DFT results

InGaZnO₄ (amorphous, 6.9 surface OH per nm²), surface Zn atom (bonded to 3 O, and to O of the adsorbate; 0.8 Å below the adsorbate-free surface's top heavy atom) beside intact adsorbed MoO2Cl2, coverage 0.86 per nm²
functional: PBEsol ΔSCF on r2SCAN+rVV10 geometries
remark: its lab check passed, but had no case like this; one small patch, and a learned potential made the glass; the surface is metastable, as it has a lower form; partly dissociated, with a bond stretched by over 18%; its calibration, in a metal, may not carry over; at best metastable, as a reacted form is lower; a bond of the surface opens
binding energy Eb of the zinc 2p3/2 level with respect to the vacuum level of the surface without adsorbates (calibrated to one measured line): 1025.98 eV

fluorinated wurtzite ZnO(10-10), with 11.9 F per nm², surface Zn atom (bonded to 2 F and O, and to Cl of the adsorbate; 1.4 Å below the adsorbate-free surface's top heavy atom) beside reacted HfCl4 (split into Cl3Hf (on F, O and Zn) and Cl (on Zn)), coverage 0.75 per nm²
functional: HSE06 ΔSCF on r2SCAN+rVV10 geometries
remark: its lab check passed, but had no case like this; the surface is metastable, as it has a lower form; its calibration, in a metal, may not carry over; other products may be lower
binding energy Eb of the zinc 2p3/2 level with respect to the vacuum level of the surface without adsorbates (calibrated to one measured line): 1029.41 eV